Simulation summary

Q: What does binary-encounter-Bethe (BEB) theory on G0W0 levels//ωB97X-D3(BJ) give for gaseous GaH2Et (name: ethyldihydridogallium) (remark: not checked against measurements)?
A: The total electron-impact ionization cross section at 70 eV is 10.2 Å², the total electron-impact ionization cross section at 100 eV is 9.85 Å², the total electron-impact ionization cross section at 200 eV is 7.90 Å², the total electron-impact ionization cross section at 500 eV is 4.82 Å² and the total electron-impact ionization cross section at 1000 eV is 3.01 Å².

Task: estimate the binary-encounter-Bethe (BEB) theory on Hartree-Fock orbitals with an ωB97M-V threshold result for gaseous As(SMe)3 (name: tris(methanethiolato)arsine) (remark: not checked against measurements).
Answer: total electron-impact ionization cross section at 70 eV 23.4 Å², total electron-impact ionization cross section at 100 eV 22.1 Å², total electron-impact ionization cross section at 200 eV 16.7 Å², total electron-impact ionization cross section at 500 eV 9.46 Å² and total electron-impact ionization cross section at 1000 eV 5.64 Å²